Sc2MnFeCGe2 [Cm], (010) surface, 7.3 Å film by BLYP → work function Φ 3.52 eV
HfCoSi2(001) surface [Cmcm, No. 63], t_film = 7.8 Å by DFT (LDA) → density of states within about 0.2 eV of the Fermi energy 0.539 states/eV per atom